{"compound": "SnWS2Se2", "space_group": "C2/m", "method": "r²SCAN+rVV10", "average DOS within approximately ±0.2 eV of the Fermi level [states/eV per atom]": 0.368}
{"compound": "D03 triiron aluminide", "system": "uniaxial [111] strain of -3.6%", "experiment": "unstrained Fe3Al (D03, Fm-3m): ordered moment 2.14 μB (for Fe, the other Fe site, not Fe1); unstrained Fe3Al (Fm-3m): magnetic anisotropy constant -0.008 MJ/m³ (298 K, annealed, fully ordered, 13.9 wt% Al)", "method": "DFT-PBEsol", "average DOS within approximately ±0.2 eV of the Fermi level [states/eV per atom]": 0.926, "average electron speed at the Fermi level [10⁵ m/s]": 2.218, "spin polarisation near the Fermi level [%]": -24.27, "maximum local spin moment [μ_B]": 2.250, "magnetocrystalline anisotropy K per atom (K > 0 for an easy axis) [meV/atom]": -0.036, "MAE density (easy axis if positive) [MJ/m³]": -0.517}
{"compound": "Ti3NbAl2", "space_group": "P4/mmm", "method": "revTPSS", "E_form [eV per atom]": -0.28}
{"compound": "C12H18Cd2Cl4N6Te2", "space_group": "P-1", "method": "HSE06+D3(BJ)", "remark": "doubtful", "CBM effective mass [m_e]": 4.75}
{"compound": "Au6BBi2", "space_group": "Fm-3m", "system": "using the Pd6BBi2 cell parameters", "method": "HSE12s", "average DOS within approximately ±0.2 eV of the Fermi level [states/eV per atom]": 0.353}
{"compound": "W4SeTe7", "space_group": "Pm", "system": "+0.8% uniaxial strain along [100]", "method": "HSE06@PBE", "computed band gap [eV]": 1.17}
{"compound": "krypton", "space_group": "Im-3m", "experiment": "Kr (solid, Fm-3m): band gap 11.61 eV", "method": "r²SCAN+D3(BJ)-ATM+SOC", "computed smallest valence-to-conduction band gap at the same k-point [eV]": 7.811}
{"compound": "Ba3Ag3Cd2InGe6", "space_group": "F222", "method": "MS2", "computed band gap [eV]": 0.00}
{"compound": "TiSHBr", "space_group": "R3m", "method": "r²SCAN+D3(BJ)", "E_form [eV per atom]": -1.18}
{"compound": "HfV2SiC4", "space_group": "P3m1", "system": "P = 8 GPa", "method": "DFT (r2SCAN)", "volume per atom [Å³ per atom]": 11.6}
{"compound": "L12 Fe3Ga", "space_group": "Pm-3m", "system": "-1% uniaxial strain along [110]", "method": "PBEsol+DMFT", "maximum dynamically screened moment of a d shell in the paramagnetic state [μ_B]": 1.804, "largest instantaneous d-electron local moment [μ_B]": 2.335}
{"compound": "Hf3PdCoAgAl3", "space_group": "P-6", "method": "BEEF-vdW", "average DOS within approximately ±0.2 eV of the Fermi level [states/eV per atom]": 0.500}